Relaxed structures from a DFT study of a Si vacancy near the interface of Hf0.5Zr0.5O2/SiO2 on Si(001)

They can include metastable forms and reference structures, such as a clean host or a free molecule. Learned potentials proposed many of the starting structures, and made any amorphous part.

A periodic cell (H4Hf17O130Si121Zr16), relaxed in r2SCAN:
288
Lattice="10.8885 0 0 0 10.8885 0 1.0861 -0.355 38.0228" pbc="T T T"
O 2.87 2.722 0.165
O 8.32 8.125 0.225
Si 4.035 3.863 0.31
Si 9.469 9.274 0.296
Si 1.602 1.732 0.443
Si 1.992 7.053 0.417
Si 7.23 6.963 0.54
Si 4.104 9.386 0.458
Si 7.513 1.816 0.604
Si 9.19 3.595 0.648
Si 0.229 8.147 1.61
Si 8.482 0.025 1.739
Si 2.836 0.053 1.661
Si 5.679 2.81 1.691
Si 3.031 5.47 1.751
Si 5.637 8.177 1.769
Si 0.116 2.774 1.88
Si 8.348 5.399 1.876
Si 4.277 1.4 3.01
Si 1.562 4.178 3.105
Si 9.8 6.808 3.128
Si 1.542 9.518 3.051
Si 7.036 9.561 3.07
Si 9.788 1.301 3.209
Si 6.927 4.133 3.209
Si 4.344 6.803 3.171
Si 5.638 0.025 4.392
Si 2.924 2.761 4.407
Si 8.36 2.722 4.457
Si 2.932 8.181 4.461
Si 8.332 8.159 4.477
Si 0.249 10.833 4.512
Si 0.301 5.51 4.56
Si 5.629 5.48 4.605
Si 7.012 1.335 5.771
Si 1.577 1.405 5.784
Si 9.72 4.127 5.799
Si 9.751 9.473 5.821
Si 4.292 9.572 5.806
Si 4.255 4.075 5.869
Si 1.739 6.805 5.973
Si 6.903 6.884 5.978
Si 8.378 -0.016 7.118
Si 2.932 0.067 7.137
Si 5.657 2.677 7.118
Si 11.079 2.744 7.136
Si 8.353 5.474 7.187
Si 0.239 8.136 7.186
Si 5.442 8.251 7.402
Si 3.139 5.423 7.453
Si 4.311 1.379 8.53
Si 9.71 1.363 8.463
Si 1.562 4.08 8.51
Si 6.957 4.071 8.469
Si 9.741 6.806 8.548
Si 1.603 9.544 8.467
Si 7.015 9.576 8.509
Si 5.372 5.398 9.619
Si 3.189 8.208 9.608
Si 11.041 -0.043 9.823
Si 5.721 0.068 9.882
Si 2.912 2.73 9.856
Si 8.344 2.723 9.853
Si 11.124 5.451 9.875
Si 8.32 8.158 9.859
Si 6.81 6.771 11.046
Si 1.521 1.343 11.086
Si 1.736 6.85 11.051
Si 4.373 9.542 11.15
Si 4.286 4.073 11.236
Si 9.683 4.103 11.177
Si 9.691 9.504 11.237
Si 7.05 1.377 11.295
Si 2.938 0.046 12.383
Si 11.04 2.659 12.435
Si 8.232 5.454 12.466
Si 11.17 8.151 12.472
Si 5.672 2.725 12.639
Si 2.968 5.519 12.56
Si 5.663 8.162 12.58
Si 8.34 -0.055 12.685
Si 1.524 4.058 13.686
Si 1.652 9.576 13.737
Si 9.694 6.808 13.787
Si 4.266 1.295 13.889
Si 9.772 1.317 13.928
Si 6.987 4.123 14.003
Si 4.249 6.915 14.024
Si 6.993 9.46 14.111
Si 2.623 2.522 15.037
Si 10.884 5.197 14.995
Si 0.555 0.181 15.154
Si 8.706 2.97 15.173
Si 3.275 8.764 15.211
Si 5.092 10.389 15.205
Si 5.852 5.774 15.298
Si 8.262 7.842 15.404
O 1.565 1.394 15.575
O 9.818 4.097 15.643
O 7.096 6.746 15.725
H 0.739 5.904 16.065
O 3.073 3.314 16.385
O 8.159 2.209 16.514
H 5.384 -0.064 16.601
O 11.219 10.262 16.567
O 5.118 5.45 16.718
O 2.506 8.661 16.69
O 8.949 8.094 16.888
Si 1.301 9.373 17.54
Si 2.593 3.39 17.931
O 6.485 3.598 17.888
Si 7.858 2.749 18.012
O 1.072 3.998 18.028
O 10.034 5.929 17.974
Si 5.311 4.684 18.121
Si 9.794 7.522 18.166
O 11.235 8.257 18.217
O 9.235 3.49 18.489
O 2.66 1.915 18.567
O 3.824 4.224 18.613
Si 10.513 4.513 18.619
O 1.979 10.271 18.704
O 7.44 1.552 18.99
O 5.921 5.607 19.305
Si 2.068 0.776 19.534
O 9.007 7.774 19.595
O 11.451 1.273 19.91
O 6.637 10.126 19.995
O 10.758 4.76 20.191
Si 7.517 0.592 20.276
O 9.111 0.282 20.449
Si 6.385 5.237 20.816
O 2.94 0.616 20.882
Si 10.377 1.046 21.072
O 7.841 4.597 21.07
Si 9.216 8.035 21.193
Hf 6.002 8.844 21.331
O 5.309 4.187 21.467
O 6.372 6.711 21.516
O 10.415 8.98 21.528
O 7.075 1.254 21.673
O 3.285 5.782 21.705
Zr 9.749 4.504 21.814
O 10.033 2.439 21.901
O 4.152 8.268 21.932
O 7.882 8.628 22.024
O 9.351 6.637 22.066
O 2.877 3.168 22.195
Si 3.917 4.388 22.234
O 1.56 7.691 22.193
O 11.01 0.299 22.369
Si 3.033 7.202 22.418
O 5.411 10.31 22.608
Hf 3.162 1.068 22.796
Zr 0.689 9.243 23.137
O 11.322 4.82 23.166
O 2.579 9.997 23.303
Zr 7.608 6.673 23.353
Hf 6.593 0.886 23.57
O 4.905 1.969 23.613
O 1.604 1.836 23.755
O 3.861 4.615 23.893
O 6.481 5.048 23.854
Hf 10.444 1.57 23.977
O 8.424 1.997 24.032
O 8.878 4.901 23.951
O 3.355 7.219 24.091
O 5.893 7.644 24.086
Hf 1.865 3.846 24.208
Zr 4.442 9.226 24.166
O 11.488 7.851 24.719
O 10.639 -0.229 24.796
Zr 10.447 6.038 24.785
O 8.743 7.482 24.832
O 6.263 10.178 24.925
Hf 5.053 5.956 25.029
O 3.724 0.343 25.115
Zr 7.532 3.644 25.066
O 11.004 3.099 25.297
O 1.412 5.49 25.505
O 6.593 1.706 25.581
Zr 4.552 2.23 25.788
O 2.71 3.034 25.95
O 5.602 4.053 25.972
Hf 2.162 7.333 26.069
O 3.721 8.777 26.087
O 6.721 6.295 26.368
O 3.782 6.059 26.568
O 8.641 9.762 26.588
O 9.798 6.009 26.665
Zr 6.838 -0.236 26.813
Hf 8.318 7.598 26.843
Hf 10.544 10.459 26.845
O 1.474 0.804 26.928
O 1.278 9.136 26.936
O 8.009 3.762 26.974
Zr 3.037 10.484 26.976
O 9.947 1.488 27.12
Hf 0.933 2.742 27.204
O 4.73 0.891 27.408
O 6.532 8.81 27.636
Zr 6.505 4.939 27.948
O 1.891 6.878 28.108
O 9.966 7.931 28.118
O 7.299 1.149 28.247
O 10.403 3.939 28.272
O 2.252 3.766 28.396
Hf 8.89 2.522 28.471
O 4.913 3.656 28.488
Zr 3.359 5.481 28.564
O 8.032 6.188 28.615
Hf 9.964 5.875 28.838
O 5.218 6.412 28.927
O 10.617 10.347 28.942
O 2.783 9.709 28.965
Zr 11.717 8.525 29.068
Zr 5.62 1.889 29.279
O 0.911 1.878 29.445
O 7.301 3.48 29.485
Hf 5.787 8.338 29.475
O 5.422 10.475 29.73
O 3.737 1.504 29.968
O 11.078 6.939 30.216
Hf 2.357 2.962 30.29
O 9.255 1.885 30.363
O 2.915 5.098 30.46
O 7.386 8.202 30.481
Hf 3.62 10.364 30.608
Zr 10.889 0.498 30.682
O 9.551 4.685 30.821
O 4.43 8.477 30.99
O 0.908 9.371 30.993
O 5.842 2.529 31.341
Zr 7.921 3.261 31.505
O 1.979 0.87 31.697
O 1.051 3.692 31.735
Si 10.58 4.515 32.046
Si 7.718 8.421 32.047
O 3.496 3.368 32.17
O 7.092 4.969 32.193
Hf 11.17 7.874 32.249
O 9.181 7.864 32.309
O 9.886 0.13 32.407
O 2.404 7.224 32.358
O 7.474 9.972 32.408
Si 4.835 2.609 32.623
Zr 2.52 5.185 32.574
O 7.795 1.721 32.743
O 11.229 5.823 32.725
O 3.224 9.847 32.791
O 6.516 7.619 32.886
Si 8.407 0.264 33.041
O 4.283 1.122 33.005
Si 2.766 0.486 33.091
O 4.746 5.965 33.069
Hf 4.068 7.965 33.058
O 9.772 3.602 33.159
Si 6.393 5.966 33.222
O 5.437 3.337 33.954
O 11.199 8.727 34.041
O 1.941 0.786 34.413
O 2.445 5.225 34.538
O 7.197 5.853 34.639
O 8.249 0.082 34.663
Si 9.993 3.449 34.82
O 3.421 7.641 34.921
O 11.514 2.887 35.172
O 8.793 2.527 35.35
O 3.487 2.558 35.436
O 9.658 4.926 35.373
O 9.264 7.479 35.367
Si 1.962 1.959 35.546
Si 5.112 2.821 35.484
Si 10.761 8.154 35.478
O 6.2 1.597 35.633
Si 8.505 6.065 35.595
Si 2.452 6.483 35.559
Si 7.811 1.268 35.671
O 11.83 6.997 35.845
O 5.435 3.83 36.727
O 10.822 9.235 36.721
O 1.876 1.273 37.014
O 2.876 5.915 37.024
O 7.913 5.97 37.107
O 8.159 0.823 37.176
H 10.741 3.679 37.338
H 5.835 9.596 37.264
O 4.079 7.919 38.013

A periodic cell (H4Hf17O130Si121Zr16), relaxed in r2SCAN:
288
Lattice="10.8885 0 0 0 10.8885 0 1.0861 -0.355 38.0228" pbc="T T T"
O 2.847 2.75 0.172
O 8.326 8.124 0.226
Si 4.036 3.861 0.321
Si 9.468 9.283 0.288
Si 2.019 7.087 0.406
Si 1.586 1.752 0.451
Si 7.202 6.989 0.525
Si 4.101 9.444 0.481
Si 7.503 1.818 0.609
Si 9.166 3.609 0.651
Si 0.25 8.164 1.577
Si 8.483 0.033 1.738
Si 2.825 0.102 1.702
Si 5.663 2.781 1.716
Si 3.045 5.49 1.745
Si 5.628 8.216 1.771
Si 0.101 2.796 1.883
Si 8.287 5.408 1.855
Si 9.79 6.815 3.033
Si 1.539 9.541 3.05
Si 4.264 1.419 3.104
Si 1.58 4.182 3.1
Si 7.025 9.594 3.072
Si 9.783 1.314 3.21
Si 6.896 4.125 3.216
Si 4.347 6.825 3.171
Si 8.397 8.191 4.382
Si 0.262 -0.024 4.515
Si 5.617 -0.013 4.471
Si 8.336 2.715 4.459
Si 2.943 2.851 4.509
Si 0.232 5.502 4.469
Si 2.919 8.193 4.454
Si 5.631 5.506 4.611
Si 1.628 1.379 5.816
Si 6.947 1.396 5.805
Si 9.755 4.082 5.771
Si 1.557 6.865 5.848
Si 7.075 6.866 5.848
Si 9.698 9.547 5.787
Si 4.323 9.437 5.903
Si 4.208 4.287 6.018
Si 8.34 0.031 7.118
Si 0.219 2.727 7.139
Si 8.427 5.446 7.144
Si 11.03 8.191 7.14
Si 2.965 -0.004 7.18
Si 5.607 2.778 7.165
Si 5.704 8.037 7.361
Si 2.856 5.748 7.484
Si 4.307 1.387 8.534
Si 9.717 1.363 8.462
Si 1.52 4.134 8.51
Si 7.016 4.115 8.473
Si 9.737 6.811 8.544
Si 1.561 9.484 8.462
Si 7.051 9.551 8.508
Si 2.918 7.856 9.553
Si 5.687 5.628 9.686
Si 11.069 -0.031 9.819
Si 2.946 2.811 9.823
Si 5.664 -0.016 9.852
Si 8.326 2.688 9.858
Si 11.033 5.405 9.909
Si 8.396 8.204 9.888
Si 1.572 1.37 11.046
Si 4.304 9.34 10.998
Si 4.335 4.228 11.137
Si 9.648 4.043 11.216
Si 1.56 6.788 11.166
Si 7.002 6.83 11.191
Si 6.99 1.337 11.265
Si 9.723 9.554 11.268
Si 2.954 -0.039 12.273
Si 11.068 2.627 12.433
Si 5.652 2.771 12.573
Si 8.307 5.431 12.571
Si 2.961 5.522 12.566
Si 5.658 8.168 12.58
Si 11.115 8.167 12.553
Si 8.316 -0.037 12.683
Si 1.538 4.038 13.687
Si 1.668 9.588 13.723
Si 4.246 1.274 13.786
Si 9.774 1.311 13.92
Si 9.719 6.806 13.892
Si 6.974 4.102 14.02
Si 4.247 6.92 14.023
Si 6.985 9.473 14.118
Si 2.626 2.488 15.016
Si 10.928 5.176 15.038
Si 0.555 0.17 15.144
Si 8.715 2.956 15.178
Si 3.287 8.783 15.204
Si 5.09 10.429 15.177
Si 5.833 5.764 15.302
Si 8.237 7.838 15.437
O 1.559 1.383 15.578
O 9.831 4.081 15.647
O 7.06 6.752 15.742
H 0.817 5.818 16.12
O 3.101 3.265 16.369
O 8.178 2.187 16.518
H 5.355 0.032 16.56
O 11.213 10.24 16.55
O 5.1 5.431 16.72
O 2.512 8.665 16.679
O 8.915 8.088 16.924
Si 1.297 9.36 17.529
Si 2.605 3.355 17.912
O 6.501 3.592 17.875
Si 7.869 2.735 18.011
O 1.083 3.971 18.017
O 10.041 5.912 17.97
Si 5.313 4.662 18.118
Si 9.793 7.504 18.172
O 11.235 8.237 18.2
O 9.247 3.474 18.491
O 2.662 1.883 18.552
O 3.831 4.186 18.606
Si 10.527 4.494 18.613
O 1.964 10.252 18.703
O 7.442 1.543 18.99
O 5.918 5.587 19.303
Si 2.065 0.757 19.53
O 9.018 7.751 19.607
O 11.452 1.266 19.906
O 6.644 10.116 19.996
O 10.773 4.746 20.185
Si 7.52 0.583 20.276
O 9.114 0.274 20.452
Si 6.389 5.225 20.814
O 2.937 0.602 20.879
Si 10.382 1.04 21.071
O 7.849 4.59 21.067
Si 9.223 8.024 21.201
Hf 6.007 8.832 21.33
O 5.315 4.176 21.471
O 6.377 6.7 21.512
O 10.418 8.975 21.533
O 7.075 1.249 21.67
O 3.29 5.773 21.705
Zr 9.758 4.497 21.808
O 10.037 2.432 21.9
O 4.156 8.258 21.929
O 7.886 8.615 22.027
O 9.362 6.628 22.075
O 2.88 3.16 22.192
Si 3.922 4.378 22.234
O 1.564 7.684 22.192
O 11.02 0.295 22.367
Si 3.038 7.194 22.416
O 5.418 10.299 22.605
Hf 3.163 1.061 22.792
Zr 0.695 9.237 23.137
O 11.326 4.812 23.163
O 2.585 9.99 23.301
Zr 7.611 6.662 23.352
Hf 6.596 0.879 23.567
O 4.907 1.96 23.608
O 1.608 1.831 23.757
O 3.865 4.604 23.894
O 6.483 5.038 23.856
Hf 10.447 1.565 23.977
O 8.427 1.987 24.03
O 8.881 4.891 23.951
O 3.359 7.211 24.089
O 5.896 7.635 24.083
Hf 1.867 3.84 24.208
Zr 4.447 9.219 24.165
O 11.491 7.846 24.717
Zr 10.449 6.033 24.782
O 8.744 7.475 24.83
O 10.643 10.653 24.795
O 6.263 10.173 24.924
Hf 5.055 5.949 25.03
O 3.725 0.339 25.112
Zr 7.536 3.637 25.066
O 11.006 3.093 25.296
O 1.413 5.486 25.503
O 6.595 1.701 25.577
Zr 4.552 2.226 25.781
O 2.711 3.031 25.951
O 5.604 4.047 25.975
Hf 2.164 7.329 26.068
O 3.723 8.773 26.084
O 6.722 6.293 26.367
O 3.784 6.055 26.567
O 8.642 9.76 26.584
O 9.801 6.006 26.663
Zr 6.841 -0.236 26.81
Hf 8.32 7.596 26.84
Hf 10.546 10.456 26.844
O 1.474 0.801 26.927
O 1.281 9.134 26.932
O 8.011 3.76 26.973
Zr 3.039 10.483 26.97
O 9.947 1.485 27.119
Hf 0.936 2.739 27.206
O 4.729 0.894 27.405
O 6.532 8.81 27.631
Zr 6.508 4.938 27.949
O 1.893 6.876 28.105
O 9.97 7.931 28.113
O 7.298 1.149 28.246
O 10.404 3.937 28.271
O 2.253 3.766 28.397
Hf 8.892 2.52 28.47
O 4.914 3.663 28.496
Zr 3.364 5.479 28.565
O 8.036 6.188 28.614
Hf 9.967 5.875 28.835
O 5.221 6.415 28.926
O 10.619 10.346 28.94
O 2.784 9.71 28.96
Zr 0.832 8.525 29.065
Zr 5.62 1.89 29.279
O 0.912 1.878 29.443
O 7.304 3.479 29.483
Hf 5.788 8.343 29.47
O 5.421 10.48 29.727
O 3.737 1.508 29.968
O 11.079 6.941 30.214
Hf 2.356 2.965 30.292
O 9.256 1.884 30.363
O 2.91 5.101 30.46
O 7.391 8.215 30.472
Hf 3.617 10.368 30.603
Zr 10.891 0.498 30.68
O 9.554 4.685 30.823
O 4.429 8.482 30.983
O 0.915 9.373 30.989
O 5.845 2.526 31.343
Zr 7.924 3.262 31.503
O 1.98 0.877 31.697
O 1.052 3.693 31.741
Si 10.582 4.518 32.05
Si 7.721 8.427 32.039
O 3.502 3.375 32.168
O 7.087 4.97 32.179
Hf 11.173 7.877 32.245
O 9.183 7.869 32.303
O 9.89 0.129 32.406
O 2.406 7.227 32.352
O 7.476 9.977 32.409
Si 4.838 2.613 32.624
Zr 2.523 5.189 32.575
O 7.802 1.725 32.745
O 11.231 5.828 32.726
O 3.225 9.854 32.785
O 6.516 7.622 32.872
Si 8.412 0.266 33.041
O 4.283 1.129 33.01
Hf 4.072 7.972 33.047
Si 2.767 0.492 33.091
O 4.744 5.969 33.061
O 9.772 3.611 33.165
Si 6.392 5.97 33.208
O 5.439 3.342 33.956
O 11.207 8.73 34.036
O 1.942 0.794 34.413
O 2.448 5.24 34.538
O 7.2 5.858 34.621
O 8.257 0.083 34.664
Si 9.992 3.456 34.827
O 3.424 7.66 34.91
O 11.516 2.896 35.177
O 8.796 2.528 35.354
O 3.489 2.562 35.441
O 9.65 4.93 35.384
O 9.271 7.484 35.354
Si 1.963 1.965 35.549
Si 5.117 2.819 35.486
Si 10.765 8.161 35.473
O 6.201 1.591 35.623
Si 8.5 6.077 35.586
Si 2.462 6.502 35.554
Si 7.813 1.268 35.671
O 11.839 7.011 35.852
O 5.451 3.816 36.737
O 10.811 9.248 36.712
O 1.873 1.277 37.016
O 2.913 5.945 37.014
O 7.883 6.01 37.088
O 8.153 0.827 37.178
H 10.719 3.688 37.34
H 5.83 9.678 37.298
O 4.092 7.969 38.013

A periodic cell (H4Hf17O130Si121Zr16, charge +1, net moment 1 μB), relaxed in r2SCAN:
288
Lattice="10.8885 0 0 0 10.8885 0 1.0861 -0.355 38.0228" pbc="T T T"
O 2.845 2.735 0.179
O 8.308 8.121 0.234
Si 4.025 3.86 0.294
Si 9.455 9.273 0.268
Si 1.581 1.735 0.421
Si 1.995 7.046 0.387
Si 4.101 9.395 0.437
Si 7.196 6.97 0.504
Si 7.504 1.802 0.578
Si 9.178 3.584 0.619
Si 2.821 0.062 1.633
Si 0.231 8.149 1.557
Si 8.477 0.023 1.728
Si 5.666 2.786 1.668
Si 3.018 5.459 1.74
Si 8.301 5.387 1.816
Si 5.63 8.195 1.76
Si 0.094 2.762 1.869
Si 4.265 1.39 3
Si 9.772 6.797 3.019
Si 1.524 9.532 3.006
Si 1.551 4.149 3.094
Si 4.329 6.81 3.139
Si 7.029 9.578 3.065
Si 9.775 1.297 3.209
Si 6.916 4.109 3.175
Si 5.621 0.032 4.404
Si 2.919 2.737 4.424
Si 2.902 8.194 4.404
Si 8.389 8.168 4.403
Si 8.34 2.71 4.459
Si 0.204 5.487 4.458
Si 0.254 10.832 4.508
Si 5.626 5.475 4.551
Si 1.592 1.345 5.83
Si 6.972 1.369 5.799
Si 4.244 4.105 5.84
Si 9.723 4.092 5.791
Si 1.559 6.848 5.795
Si 7.026 6.834 5.835
Si 4.274 9.546 5.782
Si 9.735 9.507 5.816
Si 8.361 0.001 7.13
Si 2.949 -0.029 7.234
Si 0.209 2.726 7.152
Si 5.62 2.734 7.161
Si 2.89 5.512 7.197
Si 8.371 5.45 7.18
Si 11.089 8.139 7.2
Si 5.627 8.213 7.195
Si 4.306 1.384 8.549
Si 9.713 1.362 8.485
Si 1.551 4.112 8.512
Si 6.977 4.095 8.509
Si 7.033 9.556 8.524
Si 4.272 6.841 8.564
Si 9.716 6.8 8.554
Si 1.533 9.489 8.558
Si 5.71 0.048 9.876
Si 11.053 -0.029 9.885
Si 8.342 2.718 9.894
Si 2.951 2.792 9.856
Si 11.081 5.441 9.888
Si 5.632 5.473 9.921
Si 8.362 8.182 9.9
Si 1.563 1.388 11.093
Si 1.575 6.859 11.118
Si 9.682 4.089 11.223
Si 4.408 9.541 11.171
Si 7.026 1.374 11.314
Si 4.311 4.107 11.298
Si 7.002 6.821 11.259
Si 9.685 9.545 11.299
Si 2.956 0.041 12.375
Si 11.068 2.667 12.458
Si 8.343 5.46 12.611
Si 2.972 5.585 12.559
Si 5.679 8.19 12.642
Si 11.132 8.187 12.557
Si 8.319 -0.023 12.724
Si 5.673 2.736 12.685
Si 1.539 4.095 13.688
Si 1.671 9.604 13.758
Si 4.271 1.29 13.912
Si 9.782 1.334 13.945
Si 9.751 6.828 13.932
Si 7.011 4.12 14.065
Si 4.25 6.939 14.053
Si 6.998 9.501 14.178
Si 2.629 2.544 15.049
Si 10.952 5.202 15.087
Si 0.56 0.197 15.174
Si 8.737 2.973 15.226
Si 3.28 8.784 15.246
Si 5.846 5.779 15.331
Si 5.092 10.416 15.262
Si 8.253 7.863 15.472
O 1.549 1.434 15.57
O 9.862 4.094 15.674
O 7.072 6.775 15.745
H 0.863 5.826 16.163
O 3.062 3.34 16.392
O 8.202 2.192 16.551
O 11.227 10.274 16.578
H 5.364 -0.015 16.654
O 5.098 5.46 16.736
O 2.494 8.661 16.703
O 8.92 8.116 16.95
Si 1.296 9.38 17.566
O 6.498 3.612 17.847
Si 7.863 2.756 18.04
Si 2.593 3.39 17.952
O 10.039 5.935 17.972
O 1.073 3.999 18.056
Si 5.317 4.681 18.135
Si 9.789 7.522 18.207
O 11.226 8.265 18.23
O 9.236 3.504 18.514
O 2.665 1.904 18.553
O 3.834 4.211 18.626
Si 10.515 4.526 18.648
O 1.983 10.274 18.717
O 7.409 1.576 19.015
O 5.936 5.6 19.309
Si 2.077 0.782 19.549
O 9.001 7.76 19.625
O 0.573 1.286 19.914
O 6.643 10.127 19.998
O 10.759 4.794 20.211
Si 7.519 0.592 20.287
O 9.119 0.298 20.422
Si 6.388 5.243 20.83
O 2.954 0.624 20.887
Si 10.379 1.056 21.07
O 7.844 4.601 21.077
Si 9.213 8.04 21.221
Hf 6 8.853 21.345
O 5.307 4.194 21.47
O 6.376 6.721 21.517
O 10.413 8.99 21.526
O 7.091 1.244 21.69
O 3.282 5.785 21.703
Zr 9.745 4.509 21.835
O 10.031 2.448 21.897
O 4.149 8.27 21.927
O 7.88 8.639 22.044
O 9.352 6.646 22.092
O 2.877 3.17 22.196
Si 3.914 4.393 22.236
O 1.556 7.698 22.188
O 11.003 0.306 22.367
Si 3.029 7.207 22.415
O 5.398 10.322 22.613
Hf 3.169 1.073 22.809
Zr 0.688 9.248 23.138
O 11.321 4.826 23.171
O 2.575 10.001 23.302
Zr 7.603 6.682 23.368
Hf 6.592 0.887 23.585
O 4.909 1.98 23.621
O 1.601 1.839 23.756
O 3.856 4.621 23.894
O 6.477 5.054 23.853
Hf 10.441 1.572 23.98
O 8.421 2.003 24.036
O 8.875 4.903 23.955
O 3.35 7.224 24.088
O 5.886 7.651 24.086
Hf 1.863 3.849 24.212
Zr 4.434 9.231 24.17
O 11.486 7.853 24.716
O 10.634 -0.229 24.794
Zr 10.444 6.043 24.79
O 8.742 7.488 24.841
O 6.257 10.178 24.928
Hf 5.047 5.96 25.028
O 3.72 0.35 25.109
Zr 7.528 3.648 25.066
O 10.999 3.103 25.296
O 1.408 5.493 25.51
O 6.592 1.706 25.59
Zr 4.55 2.237 25.796
O 2.706 3.037 25.952
O 5.598 4.057 25.969
Hf 2.157 7.337 26.067
O 3.715 8.782 26.088
O 6.717 6.295 26.364
O 3.778 6.063 26.568
O 8.634 9.764 26.59
O 9.793 6.008 26.668
Zr 6.83 -0.238 26.817
Hf 8.31 7.601 26.848
Hf 10.535 10.461 26.841
O 1.465 0.806 26.924
O 1.27 9.137 26.932
O 8.003 3.763 26.975
Zr 3.028 10.489 26.971
O 9.938 1.491 27.114
Hf 0.924 2.744 27.202
O 4.723 0.888 27.408
O 6.526 8.803 27.632
Zr 6.498 4.939 27.945
O 1.885 6.88 28.107
O 9.958 7.931 28.12
O 7.293 1.145 28.251
O 10.395 3.937 28.274
O 2.243 3.765 28.396
Hf 8.882 2.521 28.466
O 4.904 3.649 28.476
Zr 3.35 5.48 28.558
O 8.023 6.186 28.615
Hf 9.955 5.874 28.835
O 5.209 6.407 28.926
O 10.608 10.348 28.938
O 2.773 9.71 28.957
Zr 11.709 8.526 29.061
Zr 5.611 1.887 29.273
O 0.901 1.877 29.442
O 7.29 3.477 29.481
Hf 5.778 8.334 29.468
O 5.411 10.468 29.723
O 3.729 1.502 29.968
O 11.069 6.939 30.217
Hf 2.347 2.958 30.286
O 9.244 1.886 30.363
O 2.908 5.096 30.458
O 7.38 8.202 30.472
Hf 3.609 10.362 30.598
Zr 10.879 0.497 30.675
O 9.538 4.684 30.821
O 4.417 8.473 30.984
O 0.903 9.372 30.987
O 5.834 2.521 31.338
Zr 7.911 3.258 31.494
O 1.971 0.872 31.694
O 1.04 3.693 31.733
Si 10.57 4.516 32.042
Si 7.706 8.424 32.036
O 3.486 3.367 32.169
O 7.076 4.968 32.173
Hf 11.158 7.872 32.23
O 9.168 7.87 32.312
O 9.877 0.125 32.402
O 2.392 7.224 32.352
O 7.457 9.975 32.398
Si 4.826 2.606 32.615
Zr 2.508 5.186 32.558
O 7.789 1.725 32.75
O 11.216 5.824 32.725
O 3.217 9.848 32.787
O 6.501 7.62 32.873
Si 8.396 0.262 33.028
O 4.274 1.125 33.016
Hf 4.059 7.966 33.041
Si 2.759 0.486 33.084
O 4.731 5.963 33.059
O 9.761 3.605 33.161
Si 6.377 5.967 33.198
O 5.431 3.337 33.948
O 11.202 8.722 34.031
O 1.931 0.787 34.407
O 2.427 5.222 34.53
O 7.188 5.85 34.614
O 8.24 0.072 34.653
Si 9.982 3.449 34.814
O 3.414 7.642 34.916
O 11.505 2.893 35.172
O 8.792 2.519 35.361
O 3.48 2.556 35.446
O 9.639 4.919 35.387
O 9.261 7.476 35.358
Si 1.952 1.964 35.529
Si 5.106 2.817 35.47
Si 2.445 6.483 35.539
Si 10.757 8.15 35.458
O 6.194 1.596 35.637
Si 8.489 6.067 35.568
Si 7.804 1.259 35.655
O 11.829 7.006 35.862
O 5.428 3.824 36.722
O 10.796 9.242 36.704
O 1.857 1.277 37.004
O 2.881 5.906 37.006
O 7.869 5.998 37.077
O 8.149 0.798 37.163
H 5.833 9.608 37.248
H 10.76 3.663 37.321
O 4.097 7.905 38.009
